{"formula": "La₂Cu₃", "sg": "Cmce", "xc": "r²SCAN", "C_abs/V of a small sphere in water (400–700 nm) [μm²/μm³]": 21, "C_abs/V of a small sphere in water (700–1350 nm) [μm²/μm³]": 3.9}